Calculated properties

* PtSe₂, two-dimensional crystal, two layers, turned 180°, Se over Se: r2SCAN computed smallest direct gap 1.224 eV
* zinc-blende AlAs in F-43m, cubic: mBJ computed Eg 2.2 eV; vs experiment: band gap = 2.16 eV (approximate)